formula & symmetry & case & method & remark & result \\
\hline
M-type hexaferrite SrFe₁₂O₁₉ & - & neutral Fe vacancy defect (site 1 of 5), 64-atom supercell, elemental reference states & DFT-PBEsol & doubtful & energy of formation 2.23 eV \\
NaAl₁₁N₁₂ & #1 & short dopant–dopant distance & DFT-PBEsol & doubtful: the cell isn't fully relaxed & total magnetization of the cell 4 μB; largest atomic spin magnetic moment 0.707 μB; pair association energy (negative favors association) -0.322 eV \\
Sc₂Au₄ZnGa(101̄0) slab & #166 & film 4.0 angstroms in thickness & r2SCAN+SOC & doubtful: it includes the strain energy of another functional's geometry & specific surface energy 1.19 J/m² \\
La₄Pt & #87 & neutral C interstitial defect, 25-atom supercell, elemental reference states & DFT-PBEsol & - & energy of formation 0.11 eV \\